At the LAK on r2SCAN geometries level, an In atom (bonded to 5 O at 2.11 to 2.22 Å) in underdense amorphous InGaZnO4 of density 5.24 g/cm³ (melt-quench model no. 1, without defects) (remark: such values missed their lab check, which had only other elements; a learned potential made the glass) shows a ¹¹⁵In NQCC (C_Q) of 204 MHz.